Simulation summary

Compound	Symmetry	Case	Functional	Remark	¹⁷O isotropic hyperfine coupling constant [MHz]	Uniaxial hyperfine constant b of the oxygen-17 nucleus (A∥ = a + 2b) [MHz]	e²qQ/h for ¹⁷O [MHz]	∫(ρ↑ − ρ↓) dV over the atom's Voronoi cell [electrons]
α-alumina	R-3c, No. 167	complex of an interstitial hydrogen atom and calcium incorporated on the aluminum sublattice, charge +2, spin 1, about C1 symmetry, nucleus: O with 4 Al at 1.88 to 2.12 Å and 1 O at 2.14 Å, 7.11 Å from the atom with the most spin	PBEsol on HSE06 geometries	-	-16.5	-29.8	-5.85	0.372
rutile GeO2	P42/mnm	As on Ge's site next to F on O's site, charge +1, spin 1/2, about Cs symmetry, nucleus: O with 2 Ge at 1.86 to 1.93 Å and 1 As at 1.90 Å, 1.9 Å from the atom with the most spin	DD-PBE0 on HSE06 geometries	this charge is never the stable one	-95.0	-19.8	8.43	0.118